Computed values

1. Zr4BN2 (P4_122, no. 91): r2SCAN E_form -1.34 eV/atom
2. Al5V2Ge5 (Cmcm, no. 63): r2SCAN E_form -0.15 eV/atom
3. B2 PdLi: PBEsol E_form -0.36 eV/atom
4. PdGeS3 (C2/m): r2SCAN+rVV10 E_form -0.43 eV/atom
5. B-Nb2O5 (C2/c): r2SCAN E_form -2.89 eV/atom [experiment: Nb2O5 (phase not stated): formation enthalpy = -1905 kJ/mol, or -2.821 eV/atom (298 K)]
6. RhSc6Te2 (P-62m, no. 189): r2SCAN+rVV10 E_form -0.88 eV/atom
7. CrSiTe3 (R-3, no. 148): r2SCAN+rVV10 E_form -0.32 eV/atom
8. Sn3CuCa (Cmmm, no. 65): r2SCAN+rVV10 E_form -0.33 eV/atom
9. BaZnSiO4 (P63): r2SCAN E_form -2.79 eV/atom
10. Ba2P2S6 (P2_1/c, no. 14): r2SCAN E_form -1.39 eV/atom
11. nitratine (NaNO3) (R-3c): r2SCAN+rVV10 E_form -1.06 eV/atom [experiment: formation enthalpy = -467.9 kJ/mol, or -0.9699 eV/atom (298 K)]
12. RhH2 (Fm-3m): r2SCAN E_form 0.00 eV/atom
13. VF4 (P2_1/c, no. 14): r2SCAN E_form -3.11 eV/atom [experiment: formation enthalpy = -1344 kJ/mol, or -2.786 eV/atom (298 K)]
14. MoN (P6_3/mmc, no. 194): r2SCAN E_form -0.50 eV/atom [experiment: MoN (phase not stated): formation enthalpy = -70 kJ/mol]
15. BN (P-6m2): r2SCAN+rVV10 E_form -1.41 eV/atom [experiment: BN (hexagonal, P63/mmc): formation enthalpy = -252.3 kJ/mol (300 K)]
16. Tl5Mg7 (Cmmm, no. 65): r2SCAN E_form -0.03 eV/atom